Calculated properties

LAK ΔSCF on r²SCAN geometries run on amorphous InGaZnO_x (In/Ga/Zn molar ratio 1/1/2), O atom (of a hydroxyl; neighbours Ga at 1.88 Å (which has 4 O), In at 2.15 Å (4 O); H at 0.966 Å; 0.97 Å from the defect) at interstitial H (charge -1; as a hydroxyl; nearest metals Ga at 2.4 Å, In at 2.6 Å, Zn at 2.9 Å, Ga at 3.1 Å and Ga at 3.3 Å) (remark: a learned potential made the glass; metals trap two of the electrons, and in HSE06 such forms are almost never as stable as charge +1; includes a lasting rearrangement of the glass; without the cell's charged background, about 0.2 eV higher per unit of positive charge) finished: O 1s BE shift vs. mean O BE of the defect-free film = 1.72 eV